Computed values

We ran ωB97M-V//ωB97X-D3(BJ) on the gas-phase dissociation GaBr3(SMe2)⁺ → GaBr3⁺ + Me2S (remark: not checked against measurements) and found that its energy change on dissociation at 0 K is 2.16 eV.
When the gas-phase dissociation BH(AsH3)⁻ (rearranged) → B(AsH3) + H⁻ is calculated with ωB97M-V//ωB97X-D3(BJ) (remark: not checked against measurements), the energy change on dissociation at 0 K is 6.63 eV.
When the gas-phase dissociation SiCl3(NMe2)⁻ → SiCl2(NMe2)⁻ + Cl is calculated with ωB97M-V//ωB97X-D3(BJ) (remark: not checked against measurements), the energy change on dissociation at 0 K is 2.60 eV.
When the gas-phase dissociation GaCl(NEtMe)⁻ → Ga(NEtMe) + Cl⁻ is calculated with ωB97M-V//ωB97X-D3(BJ) (remark: not checked against measurements), the energy change on dissociation at 0 K is 1.24 eV.
When the gas-phase dissociation GeMe3(OiPr)⁺ → GeMe2(OiPr) + CH3⁺ is calculated with ωB97M-V//ωB97X-D3(BJ) (remark: not checked against measurements), the energy change on dissociation at 0 K is 4.48 eV.
When the gas-phase dissociation Zn(SiH3)⁻ → Zn + SiH3⁻ is calculated with ωB97M-V//ωB97X-D3(BJ) (remark: not checked against measurements), the energy change on dissociation at 0 K is 0.48 eV.
When the gas-phase dissociation Sn(iPr)(NMe2)2⁻ → Sn(iPr)(NMe2)⁻ + NMe2 is calculated with ωB97M-V//ωB97X-D3(BJ) (remark: not checked against measurements), the energy change on dissociation at 0 K is 2.56 eV.
When cleavage of the free Cu(OH) cation into Cu⁺ and a neutral OH fragment is calculated with ωB97M-V//ωB97X-D3(BJ) (remark: not checked against measurements), the energy change on dissociation at 0 K is 1.63 eV.
When the gas-phase reaction FeCl(CO)<sub>2</sub>⁻ → FeCl(CO)⁻ + CO is calculated with ωB97M-V//ωB97X-D3(BJ) (remark: not checked against measurements; unsure, as CCSD(T) disagrees; spin-contaminated), the energy change on dissociation at 0 K is 1.15 eV.
When the gas-phase dissociation WO2(OH)(OtBu)⁺ → WO2(OtBu) + OH⁺ is calculated with ωB97M-V//ωB97X-D3(BJ) (remark: not checked against measurements), the energy change on dissociation at 0 K is 8.12 eV.
When the gas-phase dissociation SiCl2(SMe2)⁺ → SiCl2 + Me2S⁺ is calculated with ωB97M-V//ωB97X-D3(BJ) (remark: not checked against measurements), the energy change on dissociation at 0 K is 1.59 eV.
We ran ωB97M-V//ωB97X-D3(BJ) on the gas-phase dissociation Rh(allyl)(CO)3⁺ → Rh(allyl)(CO)2 + CO⁺ (remark: not checked against measurements) and found that its energy change on dissociation at 0 K is 7.24 eV.
When CF<sub>2</sub> elimination from gaseous C<sub>2</sub>F<sub>3</sub>Br⁺ yielding CFBr⁺ (parent molecule: bromotrifluoroethylene) is calculated with ωB97M-V//ωB97X-D3(BJ) (remark: not checked against measurements), the energy change on dissociation at 0 K is 3.95 eV.
We ran ωB97M-V//ωB97X-D3(BJ) on the gas-phase dissociation ScHCl2⁻ → ScHCl + Cl⁻ (remark: not checked against measurements) and found that its energy change on dissociation at 0 K is 3.16 eV.
We ran ωB97M-V//ωB97X-D3(BJ) on the gas-phase dissociation Sn(CH2tBu)Cl3⁺ → Sn(CH2tBu)Cl2⁺ + Cl (remark: not checked against measurements; the ion is at best metastable) and found that its energy change on dissociation at 0 K is 1.45 eV.
We ran ωB97M-V//ωB97X-D3(BJ) on anion dissociation (TaOF⁻ → TaF + O⁻, gas phase) (remark: not checked against measurements) and found that its energy change on dissociation at 0 K is 7.87 eV.